First-principles data

* TiPt<sub>9</sub>Pd<sub>2</sub> (P4/mmm), In on the Pd site, 1 of 4 replaced: HSE06 substitution energy -1.69 eV
* Ti<sub>3</sub>FeRu<sub>5</sub>Si<sub>3</sub> (Imm2): SevenNet-l3i5 (machine-learned potential) volume 13.4 Å³ per atom
* SrPdAu<sub>4</sub> (P-6m2), neutral Au-site vacancy (6-fold site), 36-atom supercell, elemental reference states: PBEsol formation energy 0.81 eV
* BaNiCu<sub>2</sub> (R3m): r²SCAN density of states within about 0.4 eV of the Fermi level 0.565 states/eV per atom
* BaSr<sub>4</sub>Zn (P4/mmm), Al on the Zn site, 1 of 4 replaced: HSE06 density of states within about 0.4 eV of the Fermi level 1.003 states/eV per atom
* La<sub>4</sub>CoSnBi (P2<sub>1</sub>/m), neutral Sn-site vacancy, 28-atom supercell, elemental reference states: r²SCAN formation energy 3.17 eV
* Y<sub>6</sub>Al<sub>2</sub>O (111) surface (Fm-3m), t<sub>film</sub> = 16.4 Å: PBEsol surface energy 1.22 J/m²
* AgZn4 (I4/m): HSE06 density of states within about 0.2 eV of the Fermi level 0.234 states/eV per atom
* Nb<sub>2</sub>Sn<sub>3</sub>S<sub>6</sub>Se<sub>4</sub> (Cm): HSE06+D3(BJ) calculated band gap 0.41 eV
* CTa<sub>2</sub>, (11-20) film, around 8 angstroms thick, outermost tantalum swapped out for scandium: PBEsol work function 2.91 eV
* HfTiAuN (001) surface (Cmcm), t<sub>film</sub> = 4.3 Å: TM density of states within about 0.2 eV of the Fermi level 0.850 states/eV per atom
* TiRh3 (Pm-3m), (111) surface, 13.2 Å film: r²SCAN mean distance to the nearest neighbour 2.609 Å, distance between the film's outermost nuclei 10.95 Å, shortest distance between two atoms 2.552 Å